Simulation summary

| Compound | Symmetry | System | Method | Remark | Result |
|---|---|---|---|---|---|
| bismuth indium molybdenum oxide (Bi3InMo2O12) | No. 15 | lead-for-bismuth substitution, 4e site (0, 0.16, 0.25) | hybrid DFT (HSE06) | - | (+/0) charge transition level above the VBM 0.75 eV; (+/0) charge transition level below the CBM 3.20 eV; (0/-) charge transition level above the VBM 0.77 eV; (0/-) charge transition level below the CBM 3.18 eV |
| ordered Sc0.25Al0.75N | No. 8 | scandium vacancy defect | hybrid DFT (HSE06) | further charges may be stable | (-/2-) charge transition level above the VBM 2.52 eV; (-/2-) charge transition level below the CBM 2.50 eV; (2-/3-) charge transition level above the VBM 3.05 eV; (2-/3-) charge transition level below the CBM 1.98 eV |
| 4H-silicon carbide | No. 186 | lithium-for-silicon substitution, crystallographic site 2a located at 0, 0, 0 | r2SCAN with HSE06 band edges | further charges may be stable | (0/-) charge transition level above the VBM 1.29 eV; (0/-) charge transition level below the CBM 1.85 eV; (-/2-) charge transition level above the VBM 1.76 eV; (-/2-) charge transition level below the CBM 1.38 eV; (2-/3-) charge transition level above the VBM 2.21 eV; (2-/3-) charge transition level below the CBM 0.93 eV |
| CuPdS3Sb | No. 19 | copper vacancy defect | DD-RSH-CAM | - | (0/-) charge transition level above the VBM 0.03 eV; (0/-) charge transition level below the CBM 1.40 eV |
| CaTiSiO5 | C2/c | interstitial H | r2SCAN with HSE06 band edges | further charges may be stable | (+/0) charge transition level above the VBM 3.89 eV; (+/0) charge transition level below the CBM 0.80 eV |
| Zn4Te3Se | P-43m | Te on Zn's site | r2SCAN+rVV10 with HSE06 band edges | - | (-/2-) charge transition level above the VBM 1.48 eV; (-/2-) charge transition level below the CBM 0.60 eV |
| ZnInGaO4 | Cmcm | Li on Zn's site | DD-RSH-CAM | - | (0/-) charge transition level above the VBM 2.14 eV; (0/-) charge transition level below the CBM 1.93 eV |
| magnesium cadmium telluride (Mg2CdTe3) | No. 9 | terbium-for-cadmium substitution | r2SCAN+rVV10 with HSE06 band edges | 4f levels left out | (+/-) charge transition level above the VBM 2.33 eV; (+/-) charge transition level below the CBM 0.38 eV |
| β-lithium boron nitride | - | silicon-for-boron substitution | r2SCAN with HSE06 band edges | - | (+/-) charge transition level above the VBM 2.81 eV; (+/-) charge transition level below the CBM 1.90 eV; (-/2-) charge transition level above the VBM 4.65 eV; (-/2-) charge transition level below the CBM 0.06 eV |
| ordered Sn0.5Ge0.5O2 | No. 109 | tin vacancy defect | r2SCAN with HSE06 band edges | - | (+/0) charge transition level above the VBM 1.37 eV; (+/0) charge transition level below the CBM 1.69 eV; (3-/4-) charge transition level above the VBM 2.51 eV; (3-/4-) charge transition level below the CBM 0.55 eV |
| ordered Mg0.5Cd0.5Te | No. 8 | cadmium vacancy defect, crystallographic site 2a located at 0.75, 0, 0.25 | r2SCAN+rVV10 with HSE06 band edges | - | (-/2-) charge transition level above the VBM 1.18 eV; (-/2-) charge transition level below the CBM 1.20 eV |
| α-quartz silica | - | carbon-for-silicon substitution next to a magnesium-for-silicon substitution | DFT (r2SCAN) | the host may rearrange around C_Si–Mg_Si(+1); C_Si–Mg_Si can rearrange into a lower defect | (+/0) charge transition level above the VBM 0.45 eV |